Simulation summary

HSE06 (partly with r2SCAN force constants) + T-matrix and Boltzmann transport gives interstitial Pt in 4H-SiC [P63mc] (4H polytype, neutral, 1e20 defects/cm³) (remark: the same calculation in r2SCAN missed its lab check; from a small supercell, whose images affect the defect strongly) an average inverse relaxation time for phonon-defect scattering at 2 THz of 13 ns⁻¹, an average inverse relaxation time for phonon-defect scattering at 3 THz of 780 ns⁻¹, an average inverse relaxation time for phonon-defect scattering at 4 THz of 190 ns⁻¹, an average inverse relaxation time for phonon-defect scattering at 6 THz of 170 ns⁻¹, an average inverse relaxation time for phonon-defect scattering at 8 THz of 170 ns⁻¹ and an average inverse relaxation time for phonon-defect scattering at 12 THz of 140 ns⁻¹.
PBEsol (partly with r2SCAN force constants) + T-matrix and Boltzmann transport gives Ba on C's site in C [Fd-3m] (charge -2, no free-carrier scattering, 1e20 defects/cm³) (remark: the same calculation in r2SCAN missed its lab check on dopants that give free carriers; from a small supercell, whose images affect the defect strongly) an average inverse relaxation time for phonon-defect scattering at 4 THz of 220 ns⁻¹, an average inverse relaxation time for phonon-defect scattering at 6 THz of 93 ns⁻¹, an average inverse relaxation time for phonon-defect scattering at 8 THz of 48 ns⁻¹, an average inverse relaxation time for phonon-defect scattering at 12 THz of 68 ns⁻¹, an average inverse relaxation time for phonon-defect scattering at 16 THz of 150 ns⁻¹ and an average inverse relaxation time for phonon-defect scattering at 24 THz of 180 ns⁻¹.